First-principles data

low-density amorphous InGaZnO4 (5.53 g/cm³), O atom (of a hydroxyl; neighbours In at 2.19 Å (which has 6 O), In at 2.20 Å (6 O); H at 0.965 Å; 0.97 Å from the defect) at interstitial H (charge +1; as a hydroxyl; nearest metals In at 2.7 Å, In at 2.7 Å, Ga at 2.9 Å, In at 3.6 Å and Ga at 4.0 Å), convolved with a 1 eV broadening function, energies calibrated on the observed peak of ZnO; r2SCAN with half a core hole (remark: not checked against measurements; a learned potential made the glass); peak cross-section of the O K-edge absorption (1st of 3 peaks): 0.96 Mb; peak cross-section of the O K-edge absorption (2nd of 3 peaks): 0.87 Mb; peak cross-section of the O K-edge absorption (3rd of 3 peaks): 0.54 Mb